{"formula": "gaseous GaH2(NEtMe)", "case": "name: (ethylmethylamido)dihydridogallium", "xc": "r2SCAN-D4//ωB97X-D3(BJ)", "remark": "not checked against measurements", "adiabatic IP [eV]": 7.59}
{"formula": "gaseous InMe(SiCl3)", "case": "name: methyl(trichlorosilyl)indium", "xc": "ωB97M-V//ωB97X-D3(BJ)", "remark": "not checked against measurements", "adiabatic IP [eV]": 6.32}
{"formula": "gaseous TiCl3(OSiH3)", "case": "name: trichloro(siloxo)titanium", "xc": "ωB97M-V//ωB97X-D3(BJ)", "remark": "not checked against measurements; the ion is at best metastable", "adiabatic IP [eV]": 10.83}
{"formula": "gaseous HfO", "case": "name: hafnium monoxide", "xc": "r2SCAN-D4//ωB97X-D3(BJ)", "adiabatic IP [eV]": 7.59}
{"formula": "gaseous FeCpCl", "case": "name: chloro(cyclopentadienyl)iron", "xc": "r2SCAN-D4//ωB97X-D3(BJ)", "remark": "not checked against measurements; a ground state's spin is unsure", "adiabatic IP [eV]": 8.03}
{"formula": "gaseous CoF3", "case": "name: cobalt trifluoride", "xc": "r2SCAN-D4//ωB97X-D3(BJ)", "remark": "not checked against measurements; a ground state's spin is unsure", "adiabatic IP [eV]": 12.41}
{"formula": "gaseous GeCl3Br", "case": "name: bromotrichlorogermane", "xc": "ωB97M-V//ωB97X-D3(BJ)", "remark": "not checked against measurements", "adiabatic IP [eV]": 10.82, "electron affinity (vertical) [eV]": 0.81, "adiabatic electron affinity [eV]": 2.07, "vertical detachment energy of the anion [eV]": 3.55}
{"formula": "gaseous In(CH2tBu)Cl2", "case": "name: dichloro(neopentyl)indium", "xc": "r2SCAN-D4//ωB97X-D3(BJ)", "remark": "not checked against measurements; the ion is at best metastable", "adiabatic IP [eV]": 8.88}
{"formula": "gaseous Co(MeCp)(CO)2", "case": "name: dicarbonyl(methylcyclopentadienyl)cobalt", "xc": "B2GP-PLYP-D3(BJ)//ωB97X-D3(BJ)", "remark": "this method's mean absolute error is over its lab check's limit; the double hybrid and the other functionals disagree; spin-contaminated", "adiabatic IP [eV]": 8.00}
{"formula": "gaseous PtMe", "case": "name: methylplatinum", "xc": "r2SCAN-D4//ωB97X-D3(BJ)", "remark": "not checked against measurements; lacks the spin-orbit correction", "adiabatic IP [eV]": 8.80}
{"formula": "gaseous NiCl(NH2)", "case": "name: amidochloronickel", "xc": "CCSD(T)//ωB97X-D3(BJ)", "remark": "not checked against measurements; a ground state's spin is unsure", "adiabatic IP [eV]": 9.57}
{"formula": "gaseous CoBr2", "case": "name: cobalt dibromide", "xc": "CCSD(T)//ωB97X-D3(BJ)", "remark": "not checked against measurements; a ground state's spin is unsure", "adiabatic IP [eV]": 10.18}